Simulation summary

[CCSD(T)//ωB97X-D3(BJ)] gas-phase ion-pair formation e⁻ + SeMe(SiH3) → SeMe⁻ + SiH3⁺ + e⁻ (remark: not checked against measurements): thermodynamic threshold energy at 0 K = 9.47 eV